Calculated properties

crystal	space group	case	theory	Bader charge of Os in the lowest-energy configuration [e]	m_Os, lowest-energy state [μ_B]	relaxation volume Ω$_{rel}$ of the lowest-energy state [Å^3]	d$_{min}$(Os-N) in the lowest-energy configuration [angstrom]	d$_{min}$(Os-V) in the lowest-energy configuration [angstrom]
VN	P$\bar{6}$m2	Os hopping between interstitial positions	r²SCAN	0.65	0	23.1	1.96	2.18